Calculated properties

When Zn and Sn co-doped wurtzite AlN (12.5% and 12.5% of cation sites, respectively) (0 GPa, one Al36Zn6Sn6N48 quasirandom supercell, spatially uniform +P to −P switching through P6_3/mmc) is calculated with r2SCAN+rVV10 (remark: this method missed its lab check; real films switch at far lower fields), the intrinsic coercive field from the maximum slope of the switching path, forward is 30.3 MV/cm and the Ec (intrinsic, max. path slope, backward) is 29.7 MV/cm.

We ran PBEsol on Pca2₁ Hf0.5Zr0.5O2 with 12.5% Ce on the cation sites ((001) epitaxial film, biaxial strain of 0%, alloy modelled by one Hf14Zr14Ce4O64 SQS, spatially uniform switching via a tetragonal structure) (remark: the same calculation in r2SCAN+rVV10 missed its lab check; real films switch at far lower fields) and found that its intrinsic coercive field from the maximum slope of the switching path, forward is 9.3 MV/cm and its Ec (intrinsic, max. path slope, backward) is 8.9 MV/cm.

We ran r2SCAN+rVV10 on wurtzite AlN with Mg on 8.33% of the cation sites and Ti on 8.33% of the cation sites ((0001) film at -2% biaxial strain, one quasi-random Al40Mg4Ti4N48 cell, uniform polarization reversal through the layered hexagonal structure) (remark: this method missed its lab check; real films switch at far lower fields) and found that its intrinsic coercive field from the maximum slope of the switching path, forward is 39.4 MV/cm and its Ec (intrinsic, max. path slope, backward) is 38.0 MV/cm.

We ran PBEsol on Y- and Ta-codoped o-HfO2 (Pca2₁), Y at 6.25% and Ta at 6.25% of the cation sublattice ((001) thin film, in-plane biaxial strain 0%, one Hf28Y2Ta2O64 quasirandom supercell, homogeneous ferroelectric switching along the Pbcm path in which O²⁻ penetrates the cation planes) (remark: the same calculation in r2SCAN+rVV10 missed its lab check; real films switch at far lower fields) and found that its intrinsic coercive field from the maximum slope of the switching path, forward is 18.3 MV/cm and its Ec (intrinsic, max. path slope, backward) is 18.3 MV/cm.

We ran LDA on Pca2₁ HfO2 with 12.5% Ti on the cation sites ((111)-oriented film at -2% epitaxial strain, biaxial, one Hf28Ti4O64 special quasirandom structure, uniform switching in which polar layers become spacers and vice versa) (remark: the same calculation in r2SCAN+rVV10 missed its lab check; real films switch at far lower fields) and found that its intrinsic coercive field from the maximum slope of the switching path, forward is 14.6 MV/cm and its Ec (intrinsic, max. path slope, backward) is 12.7 MV/cm.

When polar o-phase HfO2 (Pca2_1) doped with Ca on 3.12% of cation sites, with 1.56% of the O sites vacant for charge compensation and a further 3.12% vacant uncompensated (zero stress, single Hf31CaO61 SQS cell, homogeneous polarization switching with polar and spacer layers interchanged) is calculated with LDA (remark: the same calculation in r2SCAN+rVV10 missed its lab check; real films switch at far lower fields), the intrinsic coercive field from the maximum slope of the switching path, forward is 14.9 MV/cm and the Ec (intrinsic, max. path slope, backward) is 8.9 MV/cm.

When wurtzite AlN with Mg on 12.5% of the cation sites and Hf on 12.5% of the cation sites, with the dopants confined to every second basal plane (stress-free, Al36Mg6Hf6N48 cell, uniform polarization reversal through the layered hexagonal structure) is calculated with LDA (remark: the same calculation in r2SCAN+rVV10 missed its lab check; real films switch at far lower fields), the intrinsic coercive field from the maximum slope of the switching path, forward is 18.7 MV/cm and the Ec (intrinsic, max. path slope, backward) is 18.7 MV/cm.

When Mg and Zr co-doped wurtzite GaN (8.33% and 8.33% of cation sites, respectively) (ε = +2% (biaxial), (0001) film, Ga40Mg4Zr4N48 SQS supercell, collective wurtzite-to-wurtzite inversion via the layered-hexagonal geometry) is calculated with PBEsol (remark: the same calculation in r2SCAN+rVV10 missed its lab check; real films switch at far lower fields), the intrinsic coercive field from the maximum slope of the switching path, forward is 26.6 MV/cm and the Ec (intrinsic, max. path slope, backward) is 26.4 MV/cm.

When Ge- and Sn-codoped o-ZrO2 (Pca2₁), Ge at 3.12% and Sn at 3.12% of the cation sublattice (zero stress, single Zr30GeSnO64 SQS cell, homogeneous polarization switching with polar and spacer layers interchanged) is calculated with PBEsol (remark: the same calculation in r2SCAN+rVV10 missed its lab check; real films switch at far lower fields), the intrinsic coercive field from the maximum slope of the switching path, forward is 8.2 MV/cm and the Ec (intrinsic, max. path slope, backward) is 7.8 MV/cm.

We ran r2SCAN on Al- and P-codoped o-Hf0.5Zr0.5O2 (Pca2₁), Al at 3.12% and P at 3.12% of the cation sublattice (zero stress, single Hf15Zr15AlPO64 SQS, homogeneous polarization switching via the tetragonal phase) (remark: the same calculation in r2SCAN+rVV10 missed its lab check; the tetragonal structure is distorted; real films switch at far lower fields) and found that its intrinsic coercive field from the maximum slope of the switching path, forward is 44.3 MV/cm and its Ec (intrinsic, max. path slope, backward) is 21.5 MV/cm.

We ran PBEsol on wurtzite AlN with Mg on 12.5% of the cation sites and Ge on 12.5% of the cation sites (stress-free, one quasi-random Al36Mg6Ge6N48 cell, uniform polarization reversal through the layered hexagonal structure) (remark: the same calculation in r2SCAN+rVV10 missed its lab check; real films switch at far lower fields) and found that its intrinsic coercive field from the maximum slope of the switching path, forward is 27.4 MV/cm and its Ec (intrinsic, max. path slope, backward) is 27.3 MV/cm.

We ran LDA on La- and W-codoped o-Hf0.5Zr0.5O2 (Pca2₁), La at 6.25% and W at 3.12% of the cation sublattice (zero stress, single Zr15Hf14La2WO64 SQS cell, homogeneous polarization switching with polar and spacer layers interchanged) (remark: the same calculation in r2SCAN+rVV10 missed its lab check; real films switch at far lower fields) and found that its intrinsic coercive field from the maximum slope of the switching path, forward is 10.1 MV/cm and its Ec (intrinsic, max. path slope, backward) is 9.6 MV/cm.